According to HSE06 hybrid DFT, oxygen substituting for nitrogen complexed with iron substituting for gallium in GaN (charge 0, spin 2, about Cs symmetry, nucleus: Fe with 3 N at 1.98 to 2.07 Å and 1 O at 2.20 Å, part of the defect and with the most spin) (remark: transition-metal guests' couplings missed their lab check; the orbital term is left out, and may be large) has an A_iso(⁵⁷Fe) of -11.2 MHz and an anisotropic ⁵⁷Fe hyperfine coupling constant b (A∥ = a + 2b) of 5.75 MHz.